When iron gallium selenide (FeGa₂Se₄) in I4̄ is calculated with r2SCAN meta-GGA, the largest spin moment on one atom is 3.353 μB. We ran optB88-vdW on IrPt2Ag in Pmmm and found that its lowest optical phonon at the zone centre (negative if imaginary) is 86.82 cm⁻¹. We ran r2SCAN+D3(BJ) on GeBiTe3 in R-3 (+1.5% uniaxial strain along [1-100]) and found that its lowest optical phonon at the zone centre (negative if imaginary) is 30.39 cm⁻¹. When intermetallic Ti₆IrBi in Pm3̄ (+1.5% biaxial (001) strain at constant perpendicular cell length) is calculated with PET-OMat-S (machine-learned potential), the lowest optical phonon at the zone centre (negative if imaginary) is 87.86 cm⁻¹. When intermetallic CaInSn₄ in C2/m is calculated with HSE06 hybrid DFT, the calculated band gap is 0.00 eV. We ran r2SCAN meta-GGA on Ca₄PTe₂Cl in I4/mmm and found that its volume is 29.5 Å³/atom. We ran OFR2 on zinc-blende beryllium telluride and found that its formation energy is -0.44 eV/atom. We ran HSE06 hybrid DFT on Al₄NP₂Sb in P4̄m2 (+1.6% biaxial (110) strain at constant perpendicular cell length) and found that its calculated smallest direct gap is 0.768 eV, its energy relative to the unstrained cell is 6.185 meV/atom and its mean in-plane stress, positive in tension is 3.159 GPa. When barium scandium silver selenide (BaScAgSe₃) in Cmcm is calculated with r2SCAN meta-GGA, the hole mass (harmonic mean over directions) is 0.448 m_e. We ran DFT (PBEsol) on Lu2NS in R3m (remark: without LO-TO splitting) and found that its highest zone-center phonon frequency is 431 cm-1. When AlGa₅P₂As₄ in R3 (uniaxial [11̄00] strain of +1.2%) is calculated with HSE06 hybrid DFT, the lowest optical phonon at the zone centre (negative if imaginary) is 68.57 cm⁻¹. When intermetallic Ti₃RuAl₃Sn₂ in P6̄2m is calculated with rev-vdW-DF2, the formation energy is -0.33 eV/atom. We ran r2SCAN meta-GGA on intermetallic CaAg₂La in Fm3̄m and found that its bulk modulus is 50 GPa. When sodium orthotantalate in C2/m is calculated with HSE06+BSE, the binding energy of the lowest direct exciton is 1.417 eV and the refractive index at 589 nm with excitons is 1.960. We ran DFT (PBEsol) on ordered Mg₀.₅Hg₀.₅S in P3m1 and found that its hole mass (harmonic mean over directions) is 0.300 m_e, its shear modulus (Hill average) is 16.11 GPa, its Young's modulus (Hill average) is 44.27 GPa, its energy relative to the P-4m2 structure is 2.25 meV/atom and its Poisson's ratio (Hill average) is 0.374. We ran vdW-DF3-opt2 on intermetallic Ta₄Au in I4/m (biaxially strained by +2% in the (110) plane) and found that its density of states within about 0.2 eV of the Fermi level is 0.879 states/eV per atom, its energy relative to the unstrained cell is 10.67 meV/atom and its mean in-plane stress, positive in tension is 4.887 GPa.